At the optB88-vdW//rev-vdW-DF2 level, H loss from adsorbed cyclopentadienyl to give cyclo[CCHCHCHCH]* and H* on Rh(211) (remark: not checked against measurements) shows a ΔrE for separately adsorbed species of 0.25 eV. According to rev-vdW-DF2, the loss of one O atom from adsorbed MoOI2 to the Mo(321) surface, leaving MoI2* and O* (remark: this method puts whole depositions too far uphill; a bond is so stretched that an adsorbate may be little more than its pieces) has a ΔrE for separately adsorbed species of -0.27 eV.